Computed values

formula; space group; method; perceptual lightness L*; colour parameter a*; b* value; CIELAB chroma C*
Ni3Mn; No. 12; DFT (r2SCAN); 81; 0.00; 4; 4
AlAu6Ba2Ge; No. 71; DFT (r2SCAN); 75; 2; 9; 9
KAu4Sn2; I-4c2; DFT (r2SCAN); 76; 2; -5; 5
CoFeScSi2; No. 119; DFT (r2SCAN); 70; 5; 1; 5
Rh6Mo5V; No. 71; DFT (r2SCAN); 85; 0.00; -1; 1
Ga4Pd8Ca; No. 139; DFT (r2SCAN); 79; 1; 2; 2
Cu3Mg9Y; No. 12; DFT (r2SCAN); 87; -1; 1; 1
Ce3AlC; Pm-3m; DFT (r2SCAN); 76; 2; 7; 7
ZnAgSc; No. 194; DFT (r2SCAN); 78; -1; 3; 3
AlZn2Cu7La2; No. 10; DFT (r2SCAN); 80; 8; 8; 12
InZnPtPd; No. 216; DFT (r2SCAN); 79; 8; 22; 24
Sr2PtGa3; Fmmm; DFT (r2SCAN); 84; -4; 13; 13
PtPd2Hf; No. 139; DFT (r2SCAN); 75; 0.00; -5; 5
V2BaAs2; No. 139; DFT (r2SCAN); 63; -3; -4; 5
Cu3Zn; P63/mmc; DFT (r2SCAN); 91; 0.00; 12; 12
Ni2FeTi; No. 123; DFT (r2SCAN); 84; -2; 4; 4
Y8CN3S4; R-3m; DFT (r2SCAN); 46; -7; -6; 9
LaPd4In8; I4/mmm; DFT (r2SCAN); 81; -1; 5; 5
Ag3Mg; No. 194; DFT (r2SCAN); 96; 0.00; 2; 2
ZnZr6N; No. 2; DFT (r2SCAN); 79; 1; 1; 1
Y2Pt4AlSn3; P-4m2; DFT (r2SCAN); 70; 6; 1; 6
Pt4Ba2Ge3Sb; No. 115; DFT (r2SCAN); 80; -4; 14; 15
Al8Au3Ca3; No. 12; DFT (r2SCAN); 81; 2; 0.00; 2
V4CP2N; No. 164; DFT (r2SCAN); 78; -1; 3; 3